orthorhombic SrPd₃B [#74] / HSE06 / density of states within about 0.2 eV of the Fermi level: 0.223 states/eV per atom / shear modulus (Hill average): 34.08 GPa / Young's modulus (Hill average): 90.45 GPa / Poisson's ratio (Hill average): 0.327 / longitudinal speed of sound in a polycrystal: 4.180 km/s / transverse speed of sound in a polycrystal: 2.119 km/s
MgLaFe2Sb2 [P-3m1] / PBEsol / density of states within about 0.2 eV of the Fermi level: 1.164 states/eV per atom / largest spin moment on one atom: 1.807 μB
trigonal Ti₆Sc₂N [#164] / HSE03 (remark: doubtful: the average over energy may be far from the value at the Fermi level itself, and can even change the other way) / density of states within about 0.2 eV of the Fermi level: 0.649 states/eV per atom
V2MoAl [P42/mmc], -1.5% uniaxial strain along [110] / LDA / density of states within about 0.2 eV of the Fermi level: 1.409 states/eV per atom
rhombohedral Cu₂MoCl₆ [#148], +1.5% biaxial strain in the (0001) plane / TM / density of states within about 0.2 eV of the Fermi level: 0.502 states/eV per atom / spin polarisation near the Fermi level: 99.86 % / largest spin moment on one atom: 1.901 μB
tetragonal Au₈In [#139], on the lattice of Pd8In / MS-B86bl (remark: doubtful) / density of states within about 0.2 eV of the Fermi level: 0.299 states/eV per atom
trigonal Mg₂ScAs₂ [#164], -1% biaxial strain in the (10-10) plane / SG4 / density of states within about 0.2 eV of the Fermi level: 0.435 states/eV per atom
AlB2-type zirconium diboride [#191], -3% uniaxial strain along [1-100] / LDA / density of states within about 0.2 eV of the Fermi level: 0.095 states/eV per atom / energy relative to the unstrained cell: 17.08 meV/atom / uniaxial stress, positive in tension: -18.47 GPa
Y2AuPt3 [P4mm] / PBEsol (remark: doubtful) / density of states within about 0.2 eV of the Fermi level: 0.430 states/eV per atom
tetragonal CrPt₆In [#123] / OFR2 / density of states within about 0.2 eV of the Fermi level: 1.042 states/eV per atom / spin polarisation near the Fermi level: 41.94 % / largest spin moment on one atom: 2.700 μB
hexagonal NaMg₅ [#191], on the lattice of SrMg5 / r2SCAN / density of states within about 0.2 eV of the Fermi level: 0.411 states/eV per atom / shear modulus (Hill average): 19.39 GPa / Young's modulus (Hill average): 45.71 GPa / elastic constant C11: 41.92 GPa / elastic constant C12: 9.69 GPa / elastic constant C13: 11.84 GPa
hexagonal MgZrPd₂ [#194] / HSE06 / density of states within about 0.2 eV of the Fermi level: 0.509 states/eV per atom / energy relative to the Fm-3m structure: 42.17 meV/atom